First-principles data

Formula & Space group & System & Functional & Remark & Magnetic moment [μB/atom] & measured \\
\hline
Li$_3$LuV$_4$O$_{12}$ (lithium lutetium vanadium oxide) & P1, triclinic & - & r2SCAN meta-GGA & - & 0.10 & - \\
CaMnC$_2$O$_6$ & R$\bar{3}$, rhombohedral & - & LDA+U & - & 0.50 & - \\
InFeO3 & Pm-3m & on the lattice of LaFeO3 & PBE+U & - & 0.89 & - \\
LiScMn$_2$O$_4$ (lithium scandium manganese oxide) & Pmmm, orthorhombic & - & HSE06 hybrid DFT & - & 0.00 & - \\
Y$_2$MnSe$_4$ (yttrium manganese selenide) & P3m1, trigonal & at 1.5 GPa & MS2 & - & 0.71 & - \\
Fe$_4$Co$_5$Ni intermetallic & P4/mmm, tetragonal & +3% uniaxial strain along [100] & WC & - & 2.04 & - \\
ilmenite TiFeO$_3$ & - & +2% uniaxial strain along [0001] & r2SCAN meta-GGA & - & 0.80 & - \\
Fe2IrPd & P4/mmm & -0.8% biaxial strain in the (001) plane & DFT (PBE) & - & 0.00 & - \\
LaYCr$_2$O$_6$ (lanthanum yttrium chromium oxide) & R3, rhombohedral & - & RPBE & - & 0.00 & - \\
ilmenite CoMnO$_3$ & - & +1.6% biaxial strain in the (0001) plane & LDA (VWN) & not the ground state & 1.11 & unstrained CoMnO3 (ilmenite, R-3): saturation moment per atom 0.144 μB (extrapolated to 0 K and infinite field) \\
Fe$_2$Ni$_3$ intermetallic & P$\bar{3}$m1, trigonal & - & DFT (PBE) & - & 1.42 & Fe0.4Ni0.6 (alloy, Fm-3m): saturation moment per atom 1.45 μB \\
LiPbTiH$_6$ (lithium lead titanium hydride) & F$\bar{4}$3m, cubic & - & HSE06 hybrid DFT & - & 0.05 & - \\
FeCo$_3$ intermetallic & P4/mmm, tetragonal & - & DFT (PBEsol) & - & 1.81 & - \\
HfNb$_2$TiO$_8$ (hafnium niobium titanium oxide) & Cmm2, orthorhombic & - & DFT (PBE) & - & 0.15 & - \\
Cs3CuF5 & P4/mbm & +1.5% uniaxial strain along [110] & PBEsol+U & - & 0.11 & - \\
Sr4Sc2Co2O9 & Fmmm & - & PBE+U & - & 0.00 & - \\
CsFeS2 & Immm & +1% uniaxial strain along [010] & DFT (PBEsol) & - & 0.00 & - \\
VPb$_2$ intermetallic & P6$_2$22, hexagonal & - & revTPSS & - & 0.47 & - \\
SrMnO$_3$ (strontium manganese oxide) & I4/mcm, tetragonal & on the lattice of CaMnO3 & DFT (PBEsol) & - & 0.00 & - \\
MoCd$_6$ intermetallic & Fm$\bar{3}$m, cubic & - & DFT (PBEsol) & - & 0.02 & - \\
Sr$_4$CoNbO$_8$ (strontium cobalt niobium oxide) & Cmmm, orthorhombic & - & r2SCAN meta-GGA & - & 0.00 & - \\
MnFe$_2$Co intermetallic & P2/m, monoclinic & - & r2SCAN meta-GGA & - & 2.59 & - \\
ReMn$_5$Pt$_2$ intermetallic & P4/mmm, tetragonal & +1.5% biaxial strain in the (001) plane & DFT-LDA & - & 0.37 & - \\
Mn$_2$SnS$_4$ (manganese tin sulfide) & Cmmm, orthorhombic & +2.4% biaxial strain in the (001) plane & DFT (PBEsol) & - & 0.00 & - \\